DFT results

compound & symmetry & system & theory & remark & result \\
\hline
monoclinic Mg$_{2}$Hg$_{2}$Zn$_{3}$S$_{7}$ & #8 & - & r²SCAN & - & directionally averaged hole effective mass (harmonic mean) 0.492 m_e \\
orthorhombic Ac$_{2}$Cu$_{2}$O$_{2}$SeS & #74 & - & GGA-PBEsol & - & directionally averaged hole effective mass (harmonic mean) 0.592 m_e; enthalpy of mixing ΔH$_{mix}$ from the P4/nmm end members AcCuOS and AcCuOSe -0.883 meV per atom \\
trigonal TlGeSbBr$_{6}$ & #149 & - & r²SCAN & - & directionally averaged hole effective mass (harmonic mean) 0.555 m_e \\
orthorhombic Ga$_{2}$Al$_{3}$As$_{3}$Sb$_{2}$ & #44 & - & GGA-PBEsol & - & directionally averaged hole effective mass (harmonic mean) 0.140 m_e; VRH shear modulus G 35.10 GPa; E$_{Hill}$ 88.69 GPa; isotropic Poisson ratio (VRH) 0.263; empirically predicted hardness H$_{V}$ 5.301 GPa \\
CuI & P-3m1 & sheet, 1 layer & rVV10 & - & directionally averaged hole effective mass (harmonic mean) 0.542 m_e \\
rhombohedral Ra$_{2}$AsI & #166 & - & GGA-PBEsol & doubtful & directionally averaged hole effective mass (harmonic mean) 1.120 m_e \\
PbAt2 & P63mc & sheet, 2 layers & SCAN & - & directionally averaged hole effective mass (harmonic mean) 1.112 m_e \\
VGeO4 & I41md & - & r²SCAN & - & directionally averaged hole effective mass (harmonic mean) 3.981 m_e; VRH shear modulus G 140.0 GPa; E$_{Hill}$ 356.0 GPa; elastic constant C$_{11}$ 515.7 GPa; elastic constant C$_{12}$ 34.91 GPa; elastic constant C$_{13}$ 190.1 GPa \\
orthorhombic Cs$_{2}$AgAuCl$_{5}$F & #42 & - & GGA-PBEsol & - & directionally averaged hole effective mass (harmonic mean) 0.402 m_e; Γ-point frequency of the computational cell's topmost phonon branch 434.2 cm^-1; enthalpy of mixing ΔH$_{mix}$ from the I4/mmm end members Cs$_{2}$AgAuF$_{6}$ and Cs$_{2}$AgAuCl$_{6}$ 9.919 meV per atom \\
orthorhombic boron monoselenide (BSe) & #42 & 2D sheet, N = 2 layers & v2-sregTM & doubtful: the result may owe much to the strain of another method's geometry & directionally averaged hole effective mass (harmonic mean) 7.020 m_e \\
HgS & Pnma & - & LDA & - & directionally averaged hole effective mass (harmonic mean) 0.734 m_e \\
Ga3TeSeS & Cm, #8 & - & r²SCAN & - & directionally averaged hole effective mass (harmonic mean) 0.466 m_e \\
monoclinic Mo$_{3}$Te$_{2}$Se$_{4}$ & #8 & - & TPSS & - & directionally averaged hole effective mass (harmonic mean) 1.093 m_e \\
CsAlTe2 & I4/mcm & - & LDA & - & directionally averaged hole effective mass (harmonic mean) 0.544 m_e \\
Au4 I8 In1 K2 Tl1 & P222 & - & mBJ & - & directionally averaged hole effective mass (harmonic mean) 1.181 m_e \\
Na4InRh3Se8 & R-3m & - & GGA-PBEsol & - & directionally averaged hole effective mass (harmonic mean) 0.681 m_e; VRH shear modulus G 27.30 GPa; E$_{Hill}$ 69.88 GPa; elastic constant C$_{11}$ 118.2 GPa; elastic constant C$_{12}$ 38.32 GPa; elastic constant C$_{13}$ 31.57 GPa \\